1. Ag<sub>22</sub>Cu<sub>8</sub>TiTa<sub>8</sub>MoTe<sub>40</sub> in P-4: r2SCAN meta-GGA formation energy from the elements -0.3 eV atom⁻¹